When an ordered monolayer of the thiol C6H6S (R-SH → RS* + ½ H2, R = phenyl) on clean Cu(100) is calculated with r2SCAN+rVV10 on rev-vdW-DF2 geometries (remark: this kind of calculation missed its lab check; without the metal adatoms that real thiolates bind), the packing density with the lowest energy per molecule (out of 3.94, 4.51 and 5.26) is 3.94 molecules/nm².